Computed values

orthorhombic CaMnCr$_{2}$O$_{6}$ (space group Amm2)
functional: r2SCAN+U
magnetic moment per atom: 0.00 μB/atom

rhombohedral TiVN$_{2}$ (space group R-3m)
functional: r²SCAN
largest atomic magnetic moment: 1.40 Bohr magnetons
magnetic polarization J: 0.00 T
magnitude of the spin polarisation of the Fermi-level density of states: 0.0 %
min(E$_{non}$-FM) − E$_{FM}$: -196.6 meV per magnetic atom

SbAsTe2I2 (space group Cm)
functional: HSE
calculated minimum vertical gap between the valence and conduction bands: 1.48 eV

Tl3GaF6 (space group P21/c)
functional: GGA-PBE
calculated density: 6.85 g/cm³
formation energy with respect to competing phases: -17 meV atom⁻¹
atomization energy per atom: 3.72 eV per atom

orthorhombic Tl$_{4}$HgTeSe$_{2}$ (space group Ibam)
functional: r2SCAN+rVV10
calculated density: 8.98 g/cm³
formation energy with respect to competing phases: 8 meV atom⁻¹
atomization energy per atom: 2.61 eV per atom

tetragonal Ca$_{2}$ZnWO$_{6}$ (space group I4/m)
functional: HSE
calculated electronic band gap: 4.72 eV

Cs2LaIO6 (space group Fm-3m)
functional: r2SCAN+rVV10
magnetic moment per atom: 0.00 μB/atom

monoclinic ordered Na$_{0.5}$Li$_{0.5}$AlS$_{2}$ (space group Pc)
functional: r2SCANh
E$_{f}$: -1.46 eV per atom

cubic ordered Ta$_{3}$Sn$_{0.5}$Si$_{0.5}$ (space group Pm-3)
functional: r²SCAN
volume: 17.6 Å^3/atom

monoclinic LaThTaO$_{6}$ (space group C2)
functional: r²SCAN
E$_{f}$: -3.71 eV per atom

half-Heusler LiBeAs
functional: r2SCAN+rVV10
magnetic moment per atom: 0.00 μB/atom

RbAlS2 (space group C2)
functional: r2SCAN+rVV10
calculated density: 2.90 g/cm³
atomization energy per atom: 4.14 eV per atom